We ran DFT-r2SCAN on cubic Lu2C3 (I-43d) (with the lattice vectors of La2C3) and found that its average nearest-neighbour interatomic distance is 1.853 Å and its mean distance between the lutetium site and the 9 closest atoms is 2.837 Å. When trigonal ReW2O9 (P-3m1) (-3% [11-20] uniaxial strain, lateral dimensions fixed) is calculated with DFT (LDA), the average nearest-neighbour interatomic distance is 1.857 Å, the min. Re–1NN distance is 1.845 Å and the maximum first-shell bond length around rhenium is 1.870 Å. When PbGe3O8 (Immm) (on the lattice of PbSi3O8) is calculated with DFT-PBEsol, the average nearest-neighbour interatomic distance is 1.846 Å and the d_avg (Ge site to first-shell neighbours) is 1.840 Å. When Ge2SSe (Pmn21) (+2.4% shear strain between [100] and [001]) is calculated with rVV10, the average nearest-neighbour interatomic distance is 2.537 Å, the min. Ge–1NN distance is 2.475 Å and the maximum first-shell bond length around germanium is 2.631 Å.